Calculated properties

compound  case  method  remark  log10 γ (reaction probability per gas-phase collision with the surface, no blocking by the layer, 300 °C)
the reaction Rh(acac)(cod)* → Rh(cyclo[CH2CH2CHCHCH2CHCHCH])(acac)* + H* on Rh(211) precovered with 7.9 NH per nm²  1.78 nm² cell, acac: acetylacetonate, cod: 1,5-cyclooctadiene  harmonic transition-state theory on RPBE//rev-vdW-DF2  the surface itself rearranges; any barrier to entering the layer is left out; may be too fast, as any rise to the separated fragments isn't counted  -24.1